DFT results

- ZrSi₂ (zirconium silicide) (#63), silicon-site cobalt (CoSi), the 4c Si site whose nearest neighbor is Si at 2.60 Å: DFT (r2SCAN) (remark: not checked against measurements; it's magnetic in only some functionals) ΔE_f relative to the most stable Co site (Zr-rich limit set by E_f = 0 for a native defect) 0.05 eV, ΔE_f relative to the most stable Co site (Si-rich limit set by E_f = 0 for a native defect) 1.87 eV, E_f − E_f,min for Co sites at mid-range chemical potentials 0.05 eV
- C (#227), nitrogen substitutional (NC), neutral, 1 unpaired electron: hybrid DFT (HSE06) (remark: from a small supercell, whose images affect the defect strongly) radial distance R of the 3 nearest C atoms from N 1.46 Å, radial force constant k_r between N and each of its 3 nearest C neighbours 17.1 eV/Å², N–C distance (4th nearest C atom) 2.01 Å, bond-stretching force constant k between N and its 4th closest C atom 8.4 eV/Å²
- clean (111) surface of silicon in its 2×2 adatom reconstruction, reaction Si2H6(g) → SiH3* + SiH3* (dissociative adsorption; SiH3 goes to the Si adatom and SiH3 to the Si rest atom) at an adatom and the nearest rest atom (bare Si and bare Si), 1.54 nm² cell: rev-vdW-DF2//r2SCAN+rVV10 (remark: not checked against measurements) energy of adsorption before reaction, with negative values for bound states -0.39 eV, E(product) − E(separated reactants) -1.97 eV
- HfO₂ on SiO₂/Si(110), O atom (bonded to 1 Si at 1.62 Å and 1 Hf at 2.03 Å with an angle of 124°; 2.9 Å from the defect's centre; 0.8 Å into the amorphous HfO2 from the SiO2/HfO2 interface nearest the channel's upper face) at an O vacancy (charge 0; 1.6 Å into the amorphous SiO2 from the SiO2/HfO2 interface nearest the channel's upper face) in a stack: hybrid DFT (HSE06) (remark: one small model of the interface) ground-state IAO charge of O -0.89 e
- CH₃F* → CH₃* + F* on Ir(211): optB88-vdW//rev-vdW-DF2 (remark: not checked against measurements) surface reaction energy ΔE, each adsorbate in its own cell -1.30 eV
- bare Ru(0001), band of the antisymmetric B-Cl stretch of Cl bonded to B and Ru (mixed with the Ru-B stretch of B bonded to two Cl and three Ru; one mode per cell) at the reacting site after the step BCl3 → BCl2* + Cl*, 1.0 nm² cell: rev-vdW-DF2 (remark: not checked against measurements; the product may have lower forms) I_IR per cell (E ⊥ surface) 0.0 km/mol
- interstitial Mo inside the layer in free-standing monolayer 2H-MoS2: r2SCAN+rVV10 (remark: the same atoms are lower as another defect; not checked against measurements) E^f[D^0] with bcc Mo as the Mo reservoir 4.31 eV, formation energy at q = 0 under molybdenum-rich conditions 4.31 eV, formation energy at q = 0 under sulfur-rich conditions 7.09 eV
- α-Al2O3 (R-3c), Mg on Al's site next to interstitial H, charge +2, spin 1, about C1 symmetry, nucleus: Al with 6 O at 1.83 to 2.01 Å, 1.99 Å from the atom with the most spin: DD-PBE0 on HSE06 geometries (remark: the isotropic part lacks core polarization) ²⁷Al isotropic hyperfine coupling constant -13.0 MHz, axial hyperfine coupling constant b of ²⁷Al with A∥ = a + 2b -0.52 MHz